Computed values

We ran DFT (PBEsol) on Ru_i in 4H-SiC (at the lowest point of the migration energy curve) (remark: a rival form or path lies close; not checked against measurements) and found that its lowest eigenvalue of the elastic dipole tensor in charge state 0 (positive for lattice expansion) is 22.1 eV, its median of the three elastic dipole tensor eigenvalues for the defect with charge 0 (positive when the crystal tends to expand) is 23.4 eV and its maximum eigenvalue of the elastic dipole tensor Pij for q = 0 (positive = expansive) is 30.8 eV.